Computed values

Crystal  Case  Functional  Nearest-neighbour distance from the molecule's C to surface Ru [Å]  Ru height of the precursor above the pristine layer's top heavy atom [Å]  net QTAIM (Bader) charge of the adsorbed species [e]
clean Ru(0001) surface  tricarbonyl(1,3-cyclohexadiene)ruthenium adsorbed on a full inhibitor layer of bis(dimethylamino)dimethylsilane (bound by SiMe2(NMe2)2 → SiC6H17N2* + ½ H2; 1.9 per nm²), less one molecule per cell,, lateral cell area: 1.57 nm²  r2SCAN+rVV10  2.02  -2.4  -1.83